First-principles data

Task: estimate the r2SCAN+rVV10 result for barium zinc chloride (Ba2ZnCl6) (P-3).
Answer: density 4.12 g/cm³ and cohesive energy 4.02 eV/atom